tetragonal Ag3VS4 [P4_2/n, no. 86] by r2SCAN+rVV10 => volume 22.4 Å^3/atom
RbPa3O8 [Amm2], no spin by r²SCAN => volume 17.9 Å^3/atom
tetragonal TiVAs [I4/mmm, no. 139] by r²SCAN => net magnetic moment μ 0.00 μB/atom
GdFeO3-type BiRhO3 by r²SCAN => formation enthalpy -1.07 eV/atom
monoclinic ordered Sr0.5Ca0.5ZrO3 [P2_1/m, no. 11] by r²SCAN => D_calc 5.03 g/cm³, decomposition energy (negative if stable) 11 meV atom⁻¹, cohesive energy 6.81 eV/atom
tetragonal Na2Mg2OS2 [I4/mmm, no. 139] by r2SCAN+rVV10 => decomposition energy (negative if stable) 37 meV atom⁻¹
LuMoO4(OH) [P212121] by r²SCAN => net magnetic moment μ 0.00 μB/atom
trigonal Li2HfN2 [P-3m1, no. 164] by DD-r2SCANH with spin-orbit coupling => calculated bandgap energy 3.24 eV
monoclinic ScC2O4Br3 [C2/m, no. 12] by r²SCAN => calculated smallest valence-to-conduction band separation at the same k-point 3.38 eV
ZnZrN2 [P63mc] by r2SCAN+rVV10 => formation enthalpy -1.17 eV/atom
triclinic CoHfF6 [P-1, no. 2] by r2SCAN+U => modulus of rigidity (G) 22.9 GPa, Young's modulus (Y) 41 GPa
monoclinic Li3Zn2SbO6 [C2/m, no. 12] by HSE => calculated bandgap energy 4.55 eV
tetragonal RbMnTe2 [I-4m2, no. 119] by GGA-PBE => maximum local magnetic moment 3.84 Bohr magnetons, net magnetization 0.33 T, abs((N_↑ − N_↓)/(N_↑ + N_↓)) at EF 100 %, energy of the lowest non-ferromagnetic order relative to the ferromagnetic state 42 meV per magnetic atom
Cu2Sb-type dimanganese arsenide by GGA-PBE => maximum local magnetic moment 3.11 Bohr magnetons, net magnetization 0.00 T, abs((N_↑ − N_↓)/(N_↑ + N_↓)) at EF 0.0 %, energy of the lowest non-ferromagnetic order relative to the ferromagnetic state -77 meV per magnetic atom [experimental value: ordered moment = 3.7 μB (tetragonal, powder, for Mn, Mn(I) site, neutron diffraction)]
PaPS [I4/mmm] by PBEsol, harmonic => lowest Γ-point optical phonon frequency (PBEsol, negative if imaginary) 83 1/cm, PBEsol wavenumber of the highest mode at q = 0 with no LO-TO correction 375 1/cm, minimum phonon wavenumber over wave vectors that double the unit cell (DFT-PBEsol, negative when imaginary) -73 1/cm, largest imaginary phonon frequency from PBEsol (shown as negative, 0 if none) -73 1/cm, PBEsol highest phonon frequency ω_max 375 1/cm
BiGaO3 [Pcca] by GGA-PBE => D_calc 7.47 g/cm³, decomposition energy (negative if stable) 4 meV atom⁻¹, cohesive energy 4.42 eV/atom